First-principles data

A sheet of Bi2Sb2SeTe5 was studied in DFT-PBE, where its IP equals 5.15 eV.
tetragonal Sc2S2Se(100) (space group #119) (3.8 Å film) was studied in r²SCAN+D3(BJ), where its IP equals 6.08 eV.
Within DFT-PBEsol, orthorhombic MoFe2B4(001) (space group #71) (6.3 Å film) is found to have a surface energy per unit area of 2.77 J/m^2.
Within PET-MAD-S 1.6 (machine-learned potential), hexagonal NbSiC2(10-10) (space group #186) (13.7 Å film) is found to have a surface energy per unit area of 1.70 J/m^2.